DFT results

MnNbPdSe4 in Cm by r2SCAN → Mn 3d orbital occupancy per atom 5.4, E$_{F}$-referenced center of mass of the occupied Mn 3d partial DOS -3.48 eV, Pd 4d orbital occupancy per atom 9.0, E$_{F}$-referenced center of mass of the occupied Pd 4d partial DOS -3.49 eV, Nb 4d orbital occupancy per atom 4.0, E$_{F}$-referenced center of mass of the occupied Nb 4d partial DOS -3.41 eV
Zr4N5 in I4/m by r2SCAN → Zr 4d orbital occupancy per atom 2.1, E$_{F}$-referenced center of mass of the occupied Zr 4d partial DOS -4.36 eV, N 2p orbital occupancy per atom 4.1, E$_{F}$-referenced center of mass of the occupied N 2p partial DOS -4.11 eV
BaIrIn$_{5}$ in P4/mmm by r2SCAN → In 5p orbital occupancy per atom 2.0, E$_{F}$-referenced center of mass of the occupied In 5p partial DOS -2.72 eV
ZrTe2Br5 in C2/m by r2SCAN+rVV10 → Zr 4d orbital occupancy per atom 2.5, Te 5s orbital occupancy per atom 1.9, occupied Te 5s band centre relative to the VBM -10.53 eV, Te 5p orbital occupancy per atom 3.7, occupied Te 5p band centre relative to the VBM -2.28 eV, Br 4p orbital occupancy per atom 5.4
RuIrF$_{6}$ in P312 by r2SCAN → Ru 4d orbital occupancy per atom 6.1, occupied Ru 4d band centre relative to the VBM -2.26 eV, Ir 5d orbital occupancy per atom 6.9, occupied Ir 5d band centre relative to the VBM -2.37 eV, F 2p orbital occupancy per atom 5.5, occupied F 2p band centre relative to the VBM -5.91 eV
LaMnFeO$_{5}$ in Pbam by r2SCAN+U → Fe 3d orbital occupancy per atom 5.7, occupied Fe 3d band centre relative to the VBM -5.90 eV, O 2p orbital occupancy per atom 4.9, occupied O 2p band centre relative to the VBM -3.04 eV
K3GdGe3O8(OH)2 in Pnma by r2SCAN → K 3p orbital occupancy per atom 6.0, occupied K 3p band centre relative to the VBM -11.55 eV, Gd 5d orbital occupancy per atom 1.2, occupied Gd 5d band centre relative to the VBM -2.11 eV, Gd 4f orbital occupancy per atom 7.1, occupied Gd 4f band centre relative to the VBM -1.50 eV
Y3PtAu2In3 in P-62m by r2SCAN → In 5s orbital occupancy per atom 1.2, E$_{F}$-referenced center of mass of the occupied In 5s partial DOS -5.96 eV, In 5p orbital occupancy per atom 2.4, E$_{F}$-referenced center of mass of the occupied In 5p partial DOS -2.67 eV